1. Ta-Pd compound TaPd2 (Immm), uniaxial [001] strain of -2.25%: DFT-HSE06 lowest optical phonon at the zone centre (negative if imaginary) 120.3 cm⁻¹
2. Y3Zn2Si (yttrium zinc silicide) (P4/mmm): DFT-HSE06 lowest optical phonon at the zone centre (negative if imaginary) 67.23 cm⁻¹
3. Co2NiSi3P6 (C2), -2.4% isotropic strain within the (010) plane: SevenNet-0 (machine-learned potential) (remark: doubtful: it relaxed to a cell whose proportions differ from the given one's by over 8%) lowest optical phonon at the zone centre (negative if imaginary) -55.82 cm⁻¹
4. W-Fe compound W3Fe5 (P4/mmm), at 3 GPa: DFT-r2SCAN lowest optical phonon at the zone centre (negative if imaginary) 83.21 cm⁻¹
5. Ra2YMoO6 (radium yttrium molybdenum oxide) (Fm-3m): PET-MAD-S 1.6 (machine-learned potential) lowest optical phonon at the zone centre (negative if imaginary) 93.14 cm⁻¹
6. La-Au-Cu compound La2Au3Cu (Pmm2): DFT-PBEsol lowest optical phonon at the zone centre (negative if imaginary) 46.90 cm⁻¹
7. BaTiP2O8 (P-3m1): DFT-HSE06 lowest optical phonon at the zone centre (negative if imaginary) -77.63 cm⁻¹
8. CdAgPO4 (I-4): MACE-MPA-0 (machine-learned potential) lowest optical phonon at the zone centre (negative if imaginary) 35.10 cm⁻¹
9. NiAg2SnTe4 (I-42m): SevenNet-l3i5 (machine-learned potential) lowest optical phonon at the zone centre (negative if imaginary) 26.03 cm⁻¹
10. InAlO3 (R3m), at 3 GPa: DFT-r2SCAN lowest optical phonon at the zone centre (negative if imaginary) 191.1 cm⁻¹, mean lattice thermal conductivity at 300 K 33.98 W/(m K), lattice thermal conductivity across the c axis at 300 K 36.39 W/(m K), lattice thermal conductivity along the c axis at 300 K 29.17 W/(m K), mean lattice thermal conductivity at 300 K with a single isotope of each element 34.05 W/(m K)
11. Ba3In2O6 (barium indium oxide) (I4/mmm): DFT-r2SCAN lowest optical phonon at the zone centre (negative if imaginary) 59.90 cm⁻¹, mean electronic relative permittivity 4.239, long-wavelength refractive index (mean over directions) 2.059
12. Ni3Sn-type Ni3In: DFT-r2SCAN lowest optical phonon at the zone centre (negative if imaginary) 85.42 cm⁻¹
13. AgCu2I4 (silver copper iodide) (P-42m), -1.2% isotropic strain within the (001) plane: GFN1-xTB (tight binding) lowest optical phonon at the zone centre (negative if imaginary) 47.89 cm⁻¹
14. Cu5Ga (Cmmm), +2% biaxial strain in the (001) plane: DFT-HSE06 lowest optical phonon at the zone centre (negative if imaginary) 114.2 cm⁻¹
15. AgCuAsO4 (I-4): SevenNet-0 (machine-learned potential) lowest optical phonon at the zone centre (negative if imaginary) 20.49 cm⁻¹
16. InAl3As4 (indium aluminum arsenide) (P-43m), uniaxial [001] strain of -0.8%: DFT-r2SCAN lowest optical phonon at the zone centre (negative if imaginary) 75.18 cm⁻¹, mean lattice thermal conductivity at 300 K 31.16 W/(m K), lattice thermal conductivity across the c axis at 300 K 31.42 W/(m K), lattice thermal conductivity along the c axis at 300 K 30.64 W/(m K), mean lattice thermal conductivity at 300 K with a single isotope of each element 31.25 W/(m K)
17. MgZnPb2As4 (magnesium zinc lead arsenide) (I-4), using the MgZnSn2As4 cell parameters: DFT-r2SCAN lowest optical phonon at the zone centre (negative if imaginary) 42.26 cm⁻¹
18. CsScGeBr6 (P312): DFT-r2SCAN lowest optical phonon at the zone centre (negative if imaginary) 21.42 cm⁻¹, mean electronic relative permittivity 3.357, long-wavelength refractive index (mean over directions) 1.832, birefringence (extraordinary less ordinary index) -0.269
19. Nb-Mo-Co compound Nb3Mo2Co (P4/mmm): PET-OMat-S (machine-learned potential) lowest optical phonon at the zone centre (negative if imaginary) 77.99 cm⁻¹
20. Pb2SnI6 (lead tin iodide) (R-3m): r²SCAN+rVV10 lowest optical phonon at the zone centre (negative if imaginary) 13.19 cm⁻¹
21. In-Al-Bi compound In2AlBi3 (Cm), using the In2AlSb3 cell parameters: DFT-PBEsol lowest optical phonon at the zone centre (negative if imaginary) 23.37 cm⁻¹
22. Cd2Hg4Se3S3 (P1): DFT-PBEsol lowest optical phonon at the zone centre (negative if imaginary) 23.23 cm⁻¹
23. Sr-Ag compound SrAg5 (F-43m), at 1.5 GPa: DFT (LDA) lowest optical phonon at the zone centre (negative if imaginary) 56.74 cm⁻¹
24. LaPdSi (lanthanum palladium silicide) (P-6m2), uniaxial [1-100] strain of -2.4%: DFT-HSE06 lowest optical phonon at the zone centre (negative if imaginary) 96.63 cm⁻¹
25. Y6AlGaN2 (yttrium aluminum gallium nitride) (Fm-3m): PET-OMat-S (machine-learned potential) lowest optical phonon at the zone centre (negative if imaginary) 48.83 cm⁻¹
26. RbAuC2 (rubidium gold carbide) (P4/mmm), uniaxial [001] strain of -1.5%: DFT-PBEsol lowest optical phonon at the zone centre (negative if imaginary) 29.77 cm⁻¹, mean electronic relative permittivity 4.265, long-wavelength refractive index (mean over directions) 2.065, birefringence (extraordinary less ordinary index) 1.024
27. L12 Pd3Sn, -1.5% isotropic strain within the (111) plane: SG4 lowest optical phonon at the zone centre (negative if imaginary) 117.2 cm⁻¹
28. CaYTiPt2 (I-4m2): PET-OMAD-S (machine-learned potential) lowest optical phonon at the zone centre (negative if imaginary) 67.88 cm⁻¹
29. In3BN4 (P-43m): GFN1-xTB (tight binding) lowest optical phonon at the zone centre (negative if imaginary) 100.2 cm⁻¹
30. LuAgSeTe (R-3m): PET-OMat-S (machine-learned potential) lowest optical phonon at the zone centre (negative if imaginary) 42.62 cm⁻¹
31. Mg-Sc-Cu compound MgScCu2 (Fm-3m): DFT-r2SCAN lowest optical phonon at the zone centre (negative if imaginary) 98.02 cm⁻¹
32. ScInAl2N4 (scandium indium aluminum nitride) (C2/m): DFT-r2SCAN lowest optical phonon at the zone centre (negative if imaginary) 169.8 cm⁻¹, mean lattice thermal conductivity at 300 K 12.59 W/(m K), mean lattice thermal conductivity at 300 K with a single isotope of each element 12.60 W/(m K)